Calculated properties

LuMn$_{4}$C$_{4}$ [I4/m, no. 87], (120) surface / r²SCAN / surface energy σ 1.83 J m-2